When intermetallic Ta3VMn4Co8 (Pm-3m, cubic) is calculated with MACE-MPA-0 (machine-learned potential), the polycrystalline shear wave velocity is 2.239 km/s and the Debye temperature from elastic constants is 320.2 K. When La4Y4Sn3GeO2 (Amm2) is calculated with SevenNet-0 (machine-learned potential), the polycrystalline shear wave velocity is 1.700 km/s and the Debye temperature from elastic constants is 190.8 K. We ran PET-OMat-S (machine-learned potential) on intermetallic LaScCu2Ni2 (P-3m1, trigonal) and found that its polycrystalline shear wave velocity is 1.654 km/s and its Debye temperature from elastic constants is 214.7 K. We ran PET-MAD-S 1.6 (machine-learned potential) on Al5N3As2 (C2, monoclinic) and found that its polycrystalline shear wave velocity is 4.493 km/s and its Debye temperature from elastic constants is 612.7 K. When HfZr2SnO8 (hafnium zirconium tin oxide) (P-42m, tetragonal) is calculated with MACE-MPA-0 (machine-learned potential), the polycrystalline shear wave velocity is 2.410 km/s and the Debye temperature from elastic constants is 359.7 K. We ran PET-MAD-S 1.6 (machine-learned potential) on Y3Sc3AsS5 (Cm, monoclinic) and found that its polycrystalline shear wave velocity is 3.359 km/s and its Debye temperature from elastic constants is 410.1 K. When Sr3PbGe2Se8 (C2, monoclinic) is calculated with PET-OMAD-S (machine-learned potential), the polycrystalline shear wave velocity is 1.672 km/s and the Debye temperature from elastic constants is 183.2 K. When GaAl2B2N5 (Imm2, orthorhombic) is calculated with DFT-PBEsol, the polycrystalline shear wave velocity is 6.218 km/s and the Debye temperature from elastic constants is 1001 K. When intermetallic Ni5Ru3 (Amm2, orthorhombic) is calculated with MACE-MPA-0 (machine-learned potential), the polycrystalline shear wave velocity is 3.111 km/s and the Debye temperature from elastic constants is 451.6 K. We ran MACE-MPA-0 (machine-learned potential) on intermetallic Cu2Ni4Pd (Cm, monoclinic) and found that its polycrystalline shear wave velocity is 2.720 km/s and its Debye temperature from elastic constants is 396.9 K. When La3Y5Bi4As2Te2 (Cm) is calculated with MACE-MPA-0 (machine-learned potential), the polycrystalline shear wave velocity is 2.146 km/s and the Debye temperature from elastic constants is 225.5 K. When Cu3SnSb (copper tin antimonide) (P2_1/m, monoclinic) is calculated with DFT-PBEsol, the polycrystalline shear wave velocity is 1.505 km/s and the Debye temperature from elastic constants is 198.9 K. We ran PET-OMat-S (machine-learned potential) on intermetallic Ca2AgPdZn (C2/c, monoclinic) and found that its polycrystalline shear wave velocity is 1.982 km/s and its Debye temperature from elastic constants is 232.3 K. We ran MACE-MPA-0 (machine-learned potential) on Zn2Ge2SbAs3 (C2, monoclinic) and found that its polycrystalline shear wave velocity is 2.175 km/s and its Debye temperature from elastic constants is 248.4 K. We ran DFT-PBEsol on Fe3Al2Si (iron aluminum silicide) (P6_3/mmc, hexagonal) and found that its polycrystalline shear wave velocity is 4.056 km/s and its Debye temperature from elastic constants is 588.2 K. We ran DFT-r2SCAN on intermetallic Ta3Mo2Fe (P4/mmm, tetragonal) and found that its polycrystalline shear wave velocity is 2.441 km/s and its Debye temperature from elastic constants is 323.9 K.